DFT results

BaSbP (Cmmm), external pressure of 4.5 GPa
functional: PBEsol
remark: doubtful
electronic DOS in a window of about ±0.2 eV centered on the Fermi energy: 0.281 states/eV per atom

Fe₂RuCd₃ (P4/mmm)
functional: HSEsol
remark: doubtful: the cell isn't fully relaxed
electronic DOS in a window of about ±0.2 eV centered on the Fermi energy: 0.378 states/eV per atom
degree of spin polarisation around EF: -28.91 %
largest local spin magnetic moment μ_spin: 3.283 μB

TaPt₃ (Pm3̄m)
functional: rev-vdW-DF2
electronic DOS in a window of about ±0.2 eV centered on the Fermi energy: 1.314 states/eV per atom
mean Fermi velocity ⟨vF⟩: 2.480 10⁵ m/s
shear modulus (VRH average): 71.11 GPa
isotropic Young's modulus in the Voigt–Reuss–Hill (VRH) scheme: 196.4 GPa
C11: 377.7 GPa
C12: 223.1 GPa

CuP (Cmcm), keeping the RuP lattice
functional: LDA
electronic DOS in a window of about ±0.2 eV centered on the Fermi energy: 0.399 states/eV per atom